Simulation summary

compound & space group & system & theory & remark & result \\
\hline
Fe$_{4}$MoHf & No. 216 & - & DFT-PBEsol & - & density of states N(E) averaged over approximately E$_{F}$ ± 0.4 eV 1.398 states/eV per atom; spin polarization P close to the Fermi level -2.01 %; largest atomic spin magnetic moment 1.170 μ_B \\
delta-WN & - & Rh-for-W substitution, 1 in 18 & r2SCAN+rVV10 & - & density of states N(E) averaged over approximately E$_{F}$ ± 0.4 eV 0.427 states/eV per atom \\
hexagonal perovskite barium nickelate(11$\bar{2}$0) surface & - & 11.2 Å film & hybrid DFT (HSE06) & - & E$_{surf}$ 0.91 J/m2 \\
ZrScN$_{2}$ (110) surface & No. 123 & 4.5 Å film & DFT-PBEsol & - & density of states N(E) averaged over approximately E$_{F}$ ± 0.2 eV 0.308 states/eV per atom \\
Zn$_{5}$HgMg$_{2}$S$_{8}$ & No. 156 & neutral Zn vacancy (site 3 of 5), 64-atom cell & DFT-PBEsol & doubtful: the moment doesn't fit the electron count, so bands are partly filled on this k-mesh & total spin magnetic moment of the cell 1.472 μ_B; largest atomic spin magnetic moment 0.194 μ_B \\
Ba2MgP2 & Cmc21 & - & BEEF-vdW & - & hole eff. mass (directional harmonic avg.) 0.549 m₀ \\
Sr4Fe3IrSi4 & P-4m2 & - & hybrid DFT (HSE06) & - & density of states N(E) averaged over approximately E$_{F}$ ± 0.4 eV 0.475 states/eV per atom \\
ZnAgAuPt & No. 99 & - & DFT-PBEsol & - & elastic constant C$_{13}$ 147.9 GPa; elastic constant C$_{33}$ 187.4 GPa; elastic constant C$_{44}$ 60.01 GPa; Poisson's ratio from the Hill-averaged bulk and shear moduli 0.372; longitudinal wave speed c$_{L}$ in a polycrystal 3.861 km s⁻¹; aggregate shear-wave velocity V$_{S}$ 1.744 km s⁻¹ \\
BiUTe (100) surface & No. 129 & 6.5 Å film & hybrid DFT (HSE06) & doubtful: it includes the strain energy of another functional's geometry & E$_{surf}$ 0.76 J/m2 \\
Pd$_{3}$Ca$_{2}$Sb (10$\bar{1}$0) surface & No. 194 & 4.8 Å film & hybrid DFT (HSE06) & - & density of states N(E) averaged over approximately E$_{F}$ ± 0.2 eV 0.531 states/eV per atom \\
Zn$_{8}$RhSc$_{3}$ & No. 8 & neutral Sc vacancy (next to 1 Rh, 3 Sc and 12 Zn), 36-atom cell & vdW-DF3-opt2 & - & density of states N(E) averaged over approximately E$_{F}$ ± 0.4 eV 0.517 states/eV per atom \\
CdO (001) surface & No. 225 & 7.1 Å film & DFT (LDA) & doubtful & work function Φ 5.22 eV \\
La3SnSb2 & Immm & - & AM05 & - & density of states N(E) averaged over approximately E$_{F}$ ± 0.2 eV 0.523 states/eV per atom \\
Mo$_{6}$BaTe$_{8}$ & No. 148 & neutral interstitial C, 30-atom cell, from the pure elements & optB88-vdW & doubtful: it includes the strain energy of another functional's geometry & defect formation enthalpy ΔH$_{f}$ 2.67 eV \\
Pd$_{11}$NiCo$_{2}$Sb$_{2}$ & No. 139 & - & DFT-PBEsol & - & density of states N(E) averaged over approximately E$_{F}$ ± 0.4 eV 1.083 states/eV per atom; spin polarization P close to the Fermi level -51.78 %; largest atomic spin magnetic moment 2.093 μ_B; ΔH$_{mix}$ relative to CoNi$_{6}$Sb (P4/mmm) and CoPd$_{6}$Sb (P4/mmm) 1.191 meV/atom \\
Sc$_{3}$Mg$_{5}$ & No. 65 & Nb-for-Sc substitution (14-fold site), 1 in 12 & PBEsol+DMFT & - & maximum dynamically screened moment of a d shell in the paramagnetic state 0.463 μ_B; largest instantaneous d-shell moment m$_{inst}$ 2.017 μ_B \\
FeCoZn & I4mm & - & PET-OMat-S (machine-learned potential) & - & atomic volume 12.2 Å³ per atom \\
Mg$_{6}$SiO$_{8}$ & No. 225 & Sb-for-Mg substitution, 1 in 12 & DFT-PBEsol & doubtful & total spin magnetic moment of the cell 0.292 μ_B; largest atomic spin magnetic moment 0.051 μ_B \\
Ga$_{5}$In$_{2}$P$_{2}$As$_{5}$ & No. 44 & neutral P-on-As antisite defect (site 4 of 5), 28-atom cell, from the pure elements & MACE-MPA-0 (machine-learned potential) & - & defect formation enthalpy ΔH$_{f}$ -0.13 eV \\
Zn$_{2}$STe & No. 160 & - & WC & - & formation energy from the elements -0.43 eV atom⁻¹ \\
Ti3Pd5 & P4/mmm & Cd substituting for Pd (next to 5 Pd and 5 Ti), 10% Cd & DFT (r2SCAN) & - & lattice parameter a 3.291 Å; c lattice constant 11.56 Å; mean distance between the dopant and its 10 nearest neighbours 2.818 Å; atomic volume change ΔΩ/Ω$_{0}$ 1.959 % \\
SnIn$_{7}$Rh$_{2}$Ca$_{2}$ & No. 25 & middle pair & DFT (r2SCAN) & doubtful: the cell, or its vacuum, may be too small for this result & pair interaction energy E$_{int}$ (negative values indicate attraction) 0.168 eV \\
SnFeLa$_{2}$O$_{6}$ (11$\bar{2}$0) surface & No. 148 & 5.8 Å film & DFT (r2SCAN) & not the ground state & IP 4.54 eV \\
LuFrS$_{2}$ (11$\bar{2}$0) surface & No. 166 & 6.0 Å film & hybrid DFT (HSE06) & - & average nearest-neighbor distance ⟨d$_{NN}$⟩ 2.852 Å; vertical distance between the film's topmost and bottommost nuclei 5.234 Å; min. internuclear distance 2.537 Å \\
TaMoS4 & Pmma & - & r2SCAN+D3(BJ) & - & density of states N(E) averaged over approximately E$_{F}$ ± 0.4 eV 0.432 states/eV per atom \\
CaLa2HfO6 & R3 & Bi substituting for Hf, 1 in 4 & DFT (r2SCAN) & - & total spin magnetic moment of the cell 1 μ_B; largest atomic spin magnetic moment 0.167 μ_B \\
MoW$_{6}$Ta & No. 123 & - & DFT (r2SCAN) & - & density of states N(E) averaged over approximately E$_{F}$ ± 0.4 eV 0.382 states/eV per atom \\
SnGe$_{5}$S$_{4}$Se$_{8}$ & - & isolated sheet & r2SCAN+D3(BJ) & - & average electron effective mass 0.29 m₀ \\
CuCa$_{2}$Ge$_{2}$ (010) surface & No. 12 & 8.6 Å film & hybrid DFT (HSE06) & - & calculated VBM–CBM gap 0.00 eV \\
PdPS & No. 60 & isolated sheet, 2 layers & r2SCAN+rVV10 & - & cleavage energy E$_{cl}$ 0.48 J/m2 \\
Rh$_{6}$MnCr & No. 187 & - & DFT-PBEsol & doubtful & density of states N(E) averaged over approximately E$_{F}$ ± 0.4 eV 1.111 states/eV per atom; spin polarization P close to the Fermi level 16.09 %; largest atomic spin magnetic moment 2.657 μ_B \\
BaYTe2H & No. 123 & - & DFT (r2SCAN) & - & atomic volume 31.4 Å³ per atom \\